DFT results

With PBE, we obtain for CaMnNiP2 [I-4m2] a DOS near E_F (about ±0.2 eV) of 0.557 states/eV per atom.

Calculations on montroydite (mercuric oxide) (strained +0.75% in shear between [001] and [100]) with PBEsol+D3(BJ) yield a directional harmonic mean hole mass ⟨1/m_h*⟩⁻¹ of 1.238 m₀.

Experiment gives ZrN (NaCl type, Fm-3m) a formation enthalpy of -364.9 kJ/mol (298 K). With revTPSS, we obtain for zirconium nitride [P63/mmc, #194] (remark: doubtful: it includes the strain energy of another functional's geometry) an E_form of -1.82 eV/atom.

Calculations on MnCoPtNi5 [Pmmm] (-1% biaxial strain in the (001) plane) with PBE yield a magnetic moment of 1.04 Bohr magnetons per atom.